Task: estimate the LDA result for triclinic Al1 Ga1 In2 Se2 Te2 (space group P1, No. 1) (remark: doubtful: it includes the strain energy of another functional's geometry).
Answer: ΔE_mix vs. Cm In2AlGaSe4 and Cm In2AlGaTe4 3.999 meV atom⁻¹